First-principles data

crystal  functional  remark  distance to the nearest Zr atom (at the easiest hop's saddle) [Å]  height above the clean surface's outermost atom (at the easiest hop's saddle) [Å]  Bader charge (at the easiest hop's saddle) [e]  magnitude of its Hirshfeld spin moment (at the easiest hop's saddle) [μB]
individual Bi atom on an uncovered ZrN(100) substrate  r²SCAN+rVV10  the program warned about an electronic state  3.08  2.64  -0.76  0.81